* Ta$_{4}$YbNa$_{3}$O$_{12}$ in No. 6: r2SCAN meta-GGA resistivity times mean free path along worst axis 30.9 ×10⁻¹⁶ Ω m²
* Zn$_{5}$Ba$_{3}$ in No. 12: r2SCAN meta-GGA resistivity times mean free path along worst axis 60.7 ×10⁻¹⁶ Ω m²